Calculated properties

Ga2AlSbAs2 in Cm | r2SCAN meta-GGA | volume per atom 24.8 Å³/atom
CuCd2GaS4 in I-42m, biaxial ε∥ = -2.4%, (100) plane | GGA-PBE | E(ε) − E(0) 5.668 meV/atom | average in-plane normal stress (+ tensile, − compressive) -1.708 GPa
HfZrVNb2N5 in Imm2 | SevenNet-l3i5 (machine-learned potential) (remark: without LO-TO splitting) | maximum zone-center phonon frequency (no LO-TO splitting) 577 1/cm
Pb3ZrTi2O9 in Pm, +2.25% (001) biaxial strain, out-of-plane dimension fixed | r2SCAN meta-GGA | calculated minimum direct energy gap 2.598 eV